Crystal, Space group, System, observed, Functional, Remark, Result
"shorted Hf0.5Zr0.5O2-based FeCAP (Pca21 phase, (111) orientation) with Rh(111) electrodes", -, "6 cation planes thick, ordered alloy, fcc Rh strained to fit the film, abrupt single-domain model, polarization counted from cubic fluorite, with 1/2 O removed for each outermost cation at its top interface, polarized toward the top interface", -, HSE06 band edges on the r2SCAN+rVV10 line-up, this method missed its lab check, electron Schottky barrier height with polarization pointing away from the interface 2.41 eV; electron Schottky barrier height with polarization pointing toward the interface 2.29 eV; hole barrier height for polarization directed away from the interface 3.34 eV; hole barrier height for polarization directed toward the interface 3.46 eV
wurtzite GaN, "P63mc, No. 186", "Ga monovacancy, net spin 0 μB at charge +1 and 1 μB at charge 0, in a metastable form at charge 0", -, HISS, "the spin is unsure; may be a broken-symmetry spin state; the carrier's state changes on the way, so the curve is extrapolated; from an extrapolated curve; such barriers missed their lab check, and real ones can be far lower", "ΔEb for electron capture, q = +1 (classical, from potential energy curves along the configuration coordinate) 1.58 eV"
bare RuAl(110) surface, -, "ordered monolayer of the carboxylic acid C7H5F9O2 (R-COOH → RCOO* + ½ H2, R = 1H,1H,2H,2H-perfluorohexyl), 2.66 molecules per nm², 1 per cell", -, optB88-vdW on rev-vdW-DF2 geometries, this kind of calculation missed its lab check; r2SCAN+rVV10's magnetism here may be an artefact; such changes were mostly too negative; noisy by about 0.05 eV, ΔΦ -0.75 eV
NiSi2, Fm-3m, Fe on Si's site, -, optB86b-vdW on r2SCAN geometries, not checked against measurements, "defect formation energy of dissolved Fe, chemical potentials fixed by bulk Fe and bulk Si 0.21 eV"
InAlP2 (P-4m2) with C on 12.5% of the In sites (1.4×10²¹ cm⁻³), -, "ordered alloy, periodic array of neutral dopants, at the undoped r2SCAN lattice, site symmetry m, no spin-orbit coupling", -, HSE06 on r2SCAN geometries, "not checked against measurements; another form is close in energy, and other methods may prefer it", "change in energy on doping of the lowest minority-spin level arising from the splitting of the conduction band edge -0.750 eV; spectral weight, lowest split CBM level (minority spin) 15 %; doping-induced conduction-band-edge shift ΔEc for the second-lowest split component (minority spin) 0.053 eV; minority-spin spectral weight of the second-lowest CBM sublevel 45 %; energy shift with doping of the third-lowest level split from the conduction band edge (minority spin) 0.152 eV; w3 of the split conduction band minimum (minority spin) 10 %"
Co, P63/mmc, "(40-41) surface, unreconstructed, terrace ending in a close pair of planes, vicinal to (10-10), second lowest-energy edge termination in PBEsol, whose least coordinated atom is Co with 6 neighbours", Co (Fm-3m): mean surface energy = 1.95 J/m² (solid at melting point), r2SCAN+rVV10 on rescaled PBEsol geometries, not checked against measurements, surface energy 2.91 J m⁻²
gas-phase protolysis WH2Cp2 + CH3SH → WH(CH3S)Cp2 + H2, -, -, -, transition-state theory with Eckart tunneling on ωB97M-V//ωB97X-D3(BJ), this method missed its lab check on rates, decadic logarithm of the fraction of reactive collisions in the infinite-pressure limit at 100 °C -33.8; decadic logarithm of the fraction of reactive collisions in the infinite-pressure limit at 200 °C -27.7; decadic logarithm of the fraction of reactive collisions in the infinite-pressure limit at 300 °C -23.6; decadic logarithm of the fraction of reactive collisions in the infinite-pressure limit at 400 °C -20.8
reaction Cu(dmap)2* → Cu(dmap)* + dmap* on Al-terminated θ-CuAl2(001) precovered with 10.9 O per nm², -, "1.83 nm² cell, dmap: 1-dimethylamino-2-propoxide", -, harmonic transition-state theory on r2SCAN+rVV10//rev-vdW-DF2, "the same calculation in rev-vdW-DF2 missed its lab check on clean surfaces' barriers; the layer has a lower arrangement that the search missed; the surface itself rearranges; the layer rearranges into a higher form than its reference, and a lower one may exist", "log10(reaction probability per collision from the gas) at 300 °C, site blocking by the layer ignored 0.0"
V2AlC, "P63/mmc, No. 194", "Cl trapped at a vacancy of V, Cl next to 3 V, one Al atom moved from its own site to a site of V", -, DFT (r2SCAN), -, "Cl vibrational energy ħω (lowest of three modes, frozen host lattice) 32 meV; Cl LVM energy (middle of 3 modes, fixed host) 33 meV; energy of the highest of the three local vibrational modes of Cl in a frozen host lattice 39 meV"
polar orthorhombic (Pca21) Hf0.5Zr0.5O2 with Ce on 12.5% of the cation sites, -, "clamped to the polar phase's (001) plane at 0% biaxial strain, in its own lowest orientation, one quasi-random Hf14Zr14Ce4O64 cell", -, DFT-PBEsol, not checked against measurements, minimum pseudocubic lattice parameter 5.087 Å; intermediate edge length of the pseudocubic cell 5.116 Å; length of the longest pseudocubic cell edge 5.277 Å
gas-phase oxidative-addition pathway from Pt(CH3)2(CO)2 + H2O to PtH(CH3)2(OH)(CO)2, -, -, -, ωB97X-D3(BJ), -, molar activation entropy from infinitely separated reactants along the singlet reaction path at 1 bar and 298 K -151.7 J/(mol K); change in zero-point energy on going from the free reactants to the singlet transition state -2.7 kJ/mol
Ga7AlAs8, "F-43m, No. 216", "Cd atom occupying an Al lattice site, an ordered alloy", -, DD-RSH-CAM, this method missed its lab check, highest stable charge state 0.00 e; lower limit of the stable charge states -1 e
3C-SiC, F-43m, "Be on Si's site, net spin 1 μB at charge -1 and 0 μB at charge -2", -, DD-r2SCAN + one-dimensional multiphonon theory with HSE06 coupling, "such values missed their lab check badly, and real capture can be far faster", σn(T = 300 K) for direct multiphonon capture of an electron at a defect of charge -1 7.8e-19 cm²
"GaAs(100)-(2×2), ending in As dimers with one H each", -, "band of the As-H stretch of AsH bonded to As and two Ga (4 modes per cell), 1.3 nm² cell", -, r2SCAN+rVV10, not checked against measurements, IIR per cell (E ⊥ surface) 39 km/mol
amorphous indium-gallium oxide (1:2 In:Ga), -, "In atom (bonded to 6 O; to 5 O without the defect; 3.65 Å from the defect) at an O vacancy holding one H (charge -1; as H on metal; the missing O was bonded to 1 In and 2 Ga; nearest metals Ga at 1.8 Å, In at 2.1 Å, Ga at 2.4 Å, In at 3.0 Å and Ga at 3.6 Å)", -, DFT (r2SCAN), "such values missed their lab check, which had only other elements; a learned potential made the glass; it may ionize in a larger cell; metals trap two of the electrons, and in HSE06 such forms are almost never as stable as charge +1", ¹¹⁵In C_Q 306 MHz; electric field gradient asymmetry parameter 0.33
complex of Ni_W and a nearby H adatom in unsupported monolayer 2H-WS2, -, -, -, r2SCAN+rVV10, such values missed their lab check, (+1/0) charge transition level above the VBM 0.36 eV; (+1/0) charge transition level below the CBM 1.61 eV; ε(+1/0) − E_vac -5.59 eV; (0/−1) charge transition level above the VBM 1.30 eV; (0/−1) charge transition level below the CBM 0.67 eV; ε(0/-1) − E_vac -4.65 eV
corundum (Al2O3), -, "Ga atom occupying an Al lattice site next to a C atom occupying an Al lattice site, in its lowest form at each charge", -, DD-r2SCAN, not checked against measurements, "charge-state +2 relaxation volume, Fermi level pinned to the valence band edge 6.1 Å³; relaxation volume in charge state +2 with the Fermi level at the conduction band minimum 22.2 Å³"
amorphous In-Ga-Zn oxide (In:Ga:Zn = 5:1:3), -, "O atom (bonded to 2 In, 1 Ga and 1 Zn; 2.94 Å from the defect) at interstitial H (charge -1; as a hydroxyl; nearest metals Zn at 2.5 Å, Zn at 2.8 Å, In at 2.8 Å, In at 2.8 Å and Zn at 2.8 Å)", -, LAK on r2SCAN geometries, "such values missed their lab check; a learned potential made the glass; it may ionize in a larger cell; metals trap two of the electrons, and in HSE06 such forms are almost never as stable as charge +1; includes a lasting rearrangement of the glass", ¹⁷O NMR quadrupolar coupling parameter C_Q -2.06 MHz
a bilayer of H-WSTe (S-W-Te from the bottom) with its upper layer shifted 1/6 of the cell's long diagonal from AbA AbA stacking, -, "sites lettered from the bottom, anions in capitals, AbA BcB is at 1/3", -, r2SCAN+rVV10, "not checked against measurements; rough, as the gap is nearly or fully closed", energy measured from that of the AbA BcB registry 50.66 meV per unit cell; interlayer distance between facing atomic planes 3.677 Å; electrostatic potential of the top vacuum region relative to the bottom one 2727.4 mV
β-Ga2O3, -, "As atom occupying a Ga lattice site, charge +1, spin 1/2, on the Ga site with 4 O at a mean 1.84 Å, about Cs symmetry, nucleus: Ga with 4 O at 1.83 to 1.86 Å, 5.89 Å from the atom with the most spin", -, r2SCAN on HSE06 geometries, this charge is never the stable one; the isotropic part lacks core polarization; in a test radical the isotropic part was over 25% off the all-electron value, ⁶⁹Ga isotropic hyperfine coupling 29.2 MHz; axial hyperfine coupling constant b of ⁶⁹Ga (with A∥ = a + 2b) 1.41 MHz
interstitial O near the HfO2/Si(001) interface, -, "0.6 Å into the Si from interface 2, the lower (001) face of Si against HfO2, bonded to 2 Si at charge +2, bonded to 2 Si at charge 0", -, HISS, one site in one model; one charge is only metastable; the same calculation in HSE06 missed its lab check, "E(+1/0) − EV, with EV of Si -0.12 eV"
amorphous indium-gallium oxide (2:1 In:Ga), -, "Ga atom (bonded to 5 O; 3.88 Å from the defect) at an O vacancy holding one H (charge -1; as H on metal; the missing O was bonded to 1 In and 2 Ga; nearest metals In at 1.5 Å, Ga at 2.1 Å, Ga at 2.1 Å, In at 3.2 Å and Ga at 3.4 Å)", -, DFT (r2SCAN), "not checked against measurements; a learned potential made the glass; the structure isn't a minimum in HSE06; it may ionize in a larger cell; metals trap two of the electrons, and in HSE06 such forms are almost never as stable as charge +1; without the cell's charged background, about 0.2 eV higher per unit of positive charge; with the core hole its sign may differ", "Ga 1s binding energy shift in the initial-state approximation, relative to the Ga mean in the pristine film -0.02 eV; ΔEB(Ga 1s, initial state) with respect to the same site in the defect-free cell -0.10 eV"
gaseous C5Me5H, -, name: pentamethylcyclopentadiene, -, binary-encounter-Bethe (BEB) theory on G0W0 levels//ωB97X-D3(BJ), not checked against measurements, "rate coefficient for ionization by electron impact (Maxwell–Boltzmann distribution, k_BT_e = 2 eV) 1e-15 m³/s; rate coefficient for ionization by electron impact (Maxwell–Boltzmann distribution, k_BT_e = 3 eV) 6.6e-15 m³/s; rate coefficient for ionization by electron impact (Maxwell–Boltzmann distribution, k_BT_e = 5 eV) 3.9e-14 m³/s; rate coefficient for ionization by electron impact (Maxwell–Boltzmann distribution, k_BT_e = 10 eV) 2e-13 m³/s"
Zn/Si co-substituted wurtzite Al0.75Sc0.25N with cation-site fractions of 4.17% Zn and 4.17% Si, -, "stress-free, one quasi-random Al32Sc12Si2Zn2N48 cell, lowest unconstrained path found for polarization reversal in 48 formula units", -, DFT (LDA), not checked against measurements, polarization reversal barrier 73.7 meV per formula unit
"second intermediate in the aqueous cleavage of the Si-C bond of SiF3-CH2Cl (a cluster model of a low-k film, as made or after a plasma) by water", -, "3 further explicit waters, in pure water, associative path; at this point: adduct", -, ωB97M-V/SMD//B3LYP-D4, -, Si(central)–C(leaving) Wiberg index 0.71; IAO partial charge of the central Si 1.92 e; IAO partial charge of the leaving carbon atom -0.70 e; Si-O WBO (newly formed bond) 0.67
OsSi, "Pm-3m, No. 221", "free-standing 0.97 nm diameter [110] nanowire, 24 atoms per repeat, as Os12Si12, 300 K, current along the wire", -, RPBE on rescaled r2SCAN geometries, not checked against measurements, G_ball (ΔEF = -0.2 eV) 6.61 G₀; G_ball (ΔEF = -0.1 eV) 6.65 G₀; G_ball (ΔEF = +0.1 eV) 6.74 G₀; G_ball (ΔEF = +0.2 eV) 6.63 G₀
elementary step HCOOH* → CHOH* + O* on EtCp-covered Ir(111) (1.2 EtCp nm⁻²), -, 1.61 nm² cell, -, optB88-vdW//rev-vdW-DF2, the same calculation in rev-vdW-DF2 missed its lab check on clean surfaces' barriers, activation barrier relative to the adsorbed reactant 0.75 eV; reverse reaction barrier with respect to separately adsorbed products 0.54 eV
N DB with two Si back bonds near the Si3N4/(001) Si interface, -, "3.0 Å into the amorphous Si3N4 from interface 1, total charge 0, reaction: N-H + H′2 → N-H′ + HH′", -, HISS, one path at one site in one model; the products have a lower arrangement; not checked against measurements, product-state energy referenced to the isolated neutral passivated defect and gaseous H2 0.72 eV
wurtzite CdSe, "P63mc, No. 186", Rh atom occupying a Cd lattice site, -, r2SCAN+rVV10, -, nearest-neighbor Rh-Se distance (charge state +1) 2.43 Å; rhodium displacement from the lattice site in the +1 charge state 0.03 Å; nearest-neighbor Rh-Se distance (charge state 0) 2.50 Å; rhodium displacement from the lattice site in the 0 charge state 0.02 Å
Sn-doped Mo(110)/bilayer graphene coincidence interface, -, "one solute atom per 1.12 nm², matched at 16:22 surface cells, rotated by 6.2°, graphene strained by -0.1% and -2.6%", -, r2SCAN+rVV10, "not checked against measurements; an idealized interface, with no sites tried inside the graphene", "impurity segregation energy from substitutional solution in bulk molybdenum, energetically most favourable site (negative if bound) -1.61 eV"
the reaction N2H4* → NH2NH* + H* on Mo(321) precovered with 10.8 F per nm², -, 1.11 nm² cell, -, harmonic transition-state theory on r2SCAN+rVV10//rev-vdW-DF2, "the same calculation in rev-vdW-DF2 missed its lab check on clean surfaces' barriers; the layer rearranges into a higher form than its reference, and a lower one may exist", log10 of the forward rate coefficient in s⁻¹ at 200 °C 4.9; log10 of the forward rate coefficient in s⁻¹ at 300 °C 6.2; log10 of the forward rate coefficient in s⁻¹ at 400 °C 7.1
reaction Ru(CH2CHCHCH2)(PhEt)* → Ru(CH2CHCHCH2)* + PhEt* on Ru(10-15) precovered with 5.9 O per nm², -, "1.69 nm² cell, PhEt: ethylbenzene", -, harmonic transition-state theory on rev-vdW-DF2, "this method missed its lab check on clean surfaces' barriers; the layer rearranges into a higher form than its reference, and a lower one may exist; the search may have missed a lower arrangement of the layer; a lower path, on which other bonds change too, may exist; only an estimate, as no saddle converged; may be too fast, as any rise to the separated fragments isn't counted", "log10 of the forward rate coefficient in s⁻¹ at 200 °C 7.2; log10 of the forward rate coefficient in s⁻¹ at 300 °C 8.1; log10 of the forward rate coefficient in s⁻¹ at 400 °C 8.8; log10(reaction probability per collision from the gas) at 300 °C, site blocking by the layer ignored 0.0"